DFT results

| Compound | Space group | System | Method | Remark | Result | lab value |
|---|---|---|---|---|---|---|
| Hf4GePN2 | P-6m2 | (11-20) surface, 4.9 Å film | r²SCAN+SOC | - | electronic density of states near the Fermi level (within about 0.2 eV) 0.341 states/eV per atom | - |
| tetragonal ordered GaP0.5Sb0.5 | I-42d, No. 122 | S substitutional on P, substituted fraction x = 1/10 | SCAN+rVV10 | doubtful: it includes the strain energy of another functional's geometry | substitution energy 0.51 eV | - |
| tetragonal FrTl2Cl3 | I4/mmm, No. 139 | neutral vacant Cl site (next to 1 Fr and 5 Tl), 30 atoms/cell | DFT-r2SCAN | - | mean radial shift ⟨Δr⟩ of the defect's first neighbours (negative if inward) -0.114 Å; maximum atomic displacement in the host lattice 0.795 Å | - |
| tetragonal Si2C | I-4m2, No. 119 | (100) face, film 6.5 angstroms in thickness | DFT (LDA) | - | electronic density of states near the Fermi level (within about 0.2 eV) 0.142 states/eV per atom | - |
| tetragonal Ta2MnRu | P4/mmm, No. 123 | - | DFT-r2SCAN | - | electronic density of states near the Fermi level (within about 0.2 eV) 0.578 states/eV per atom; average v_F 3.623 10⁵ m/s; largest atomic spin magnetic moment 0.000 μB | - |
| monoclinic LuHOSe | P2_1/m, No. 11 | (010) face, film 7.8 angstroms in thickness | TASK | - | EA 1.01 eV | - |
| CaPb4Te2Se3 | Cm | - | DFT-PBEsol | - | formation energy referenced to the I4/m phases of CaPb4Te5 and CaPb4Se5 20.83 meV atom⁻¹ | - |
| orthorhombic Sr2AgZn | Amm2, No. 38 | - | optB88-vdW | doubtful: it includes the strain energy of another functional's geometry | enthalpy of formation -0.33 eV atom⁻¹ | - |
| tetragonal TaNbIn | I4mm, No. 107 | neutral vacant Ta site, vs. pure elements, 27 atoms/cell | DFT-PBEsol | - | defect formation enthalpy ΔH_f 2.07 eV | - |
| cubic PdAsS | P2_13, No. 198 | (001) face, film 8.9 angstroms in thickness | WC | - | electronic density of states near the Fermi level (within about 0.2 eV) 0.449 states/eV per atom | - |
| TaTi2Nb3Pt2 | C2 | - | DFT-PBEsol | - | electronic density of states near the Fermi level (within about 0.4 eV) 0.770 states/eV per atom; formation energy referenced to the R32 phases of Ta3Nb3Pt2 and Ti3Nb3Pt2 -10.11 meV atom⁻¹ | - |
| monoclinic La2PdZn | P2_1/m, No. 11 | (110) face, film 10.6 angstroms in thickness | DFT-HSE06 | - | electronic density of states near the Fermi level (within about 0.2 eV) 0.822 states/eV per atom | - |
| rhombohedral BaSrPBr | R3m, No. 160 | (11-20) face, film 6.8 angstroms in thickness | DFT-HSE06 | - | theoretical band gap E_g 1.25 eV | - |
| tetragonal NbSiSb | P4/nmm, No. 129 | (100) face, film 7.3 angstroms in thickness | r²SCAN+SOC | - | E_surf 1.70 J m⁻² | - |
| rhombohedral KScSeTe | R3m, No. 160 | (11-20) face, film 8.2 angstroms in thickness | PET-OMAD-S+D3(BJ) (machine-learned potential) | - | E_surf 0.72 J m⁻² | - |
| rhombohedral Mg4ZrNb3N8 | R-3m, No. 166 | neutral vacant N site (next to 3 Mg, 2 Nb and 1 Zr), 32 atoms/cell | mBEEF | - | electronic density of states near the Fermi level (within about 0.4 eV) 0.281 states/eV per atom | - |
| tetragonal LaPdNiGe2 | P4/nmm, No. 129 | (100) face, film 6.3 angstroms in thickness | optB88-vdW | doubtful: it includes the strain energy of another functional's geometry | E_surf 1.39 J m⁻² | - |
| orthorhombic Hf3Pd4Bi2Sb2 | Fmm2, No. 42 | - | DFT-r2SCAN | - | unit-cell parameter a 9.002 Å; unit-cell parameter b 9.003 Å; lattice constant c 12.68 Å | - |
| Heusler TiCo2Al | Fm-3m, No. 225 | - | AM05 | - | total magnetic moment per atom 0.17 Bohr magnetons per atom | saturation moment per atom = 0.185 μB (L2_1 Heusler) |
| monoclinic BaAg2SiS3Se | Cm, No. 8 | - | DFT-r2SCAN | - | theoretical max. energy gap near E_F 1.247 eV; theoretical highest occupied to lowest unoccupied eigenvalue gap 1.247 eV | - |
| tetragonal AgTlI2 | I4/mcm, No. 140 | (100) face, film 8.2 angstroms in thickness | DFT-r2SCAN | - | EA 4.13 eV | - |
| tetragonal RhAu4 | I4/m, No. 87 | (110) face, film 13.5 angstroms in thickness | DFT-PBEsol | - | E_surf 1.48 J m⁻² | - |
| rhombohedral Ba3SrPt | R-3m, No. 166 | Eu substitutional on Sr, substituted fraction x = 1/7 | DFT-PBEsol | - | unit-cell parameter a 8.771 Å; lattice constant c 10.73 Å; average nearest-neighbor distance at the 12-coordinate dopant site 4.359 Å; volume change per atom -0.237 % | - |
| trigonal CsCrVCl6 | P312, No. 149 | (11-20) face, film 12.4 angstroms in thickness | DFT-r2SCAN | - | theoretical band gap E_g 0.25 eV | - |
| rhombohedral Zn7S6Te | R3m, No. 160 | - | DFT-r2SCAN | - | unit-cell parameter a 3.886 Å; lattice constant c 66.65 Å | - |
| rhombohedral SnS2 | R-3m, No. 166 | Ta substitutional on Sn (site 2 of 2), substituted fraction x = 1/12 | rVV10 | - | unit-cell parameter a 3.740 Å; lattice constant c 52.55 Å; average nearest-neighbor distance at the 6-coordinate dopant site 2.515 Å; volume change per atom -0.165 % | - |
| tetragonal YCu4Zn2 | I4/mmm, No. 139 | (100) face, film 12.7 angstroms in thickness | DFT-r2SCAN | - | electron work function 4.15 eV | - |
| hexagonal YZnSn | P6_3/mmc, No. 194 | Cd substitutional on Sn, substituted fraction x = 1/12 | DFT (LDA) | doubtful: it includes the strain energy of another functional's geometry | substitution energy 0.86 eV | - |
| Nb2IrPd | - | (110) film, about 8 Å thick, with V for the outermost Nb | DFT-HSE06 | - | theoretical band gap E_g 0.00 eV | - |
| CoAu8 | I4/mmm | - | DFT-PBEsol | not the ground state | theoretical band gap E_g 0.00 eV | - |
| hexagonal Au2InSn3 | P-6m2, No. 187 | Al substitutional on Sn (site 4 of 4), substituted fraction x = 1/18 | DFT-r2SCAN | doubtful | substitution energy -0.08 eV | - |
| monoclinic BaAgI3 | C2/m, No. 12 | - | r²SCAN+D4 | - | theoretical band gap E_g 3.29 eV | - |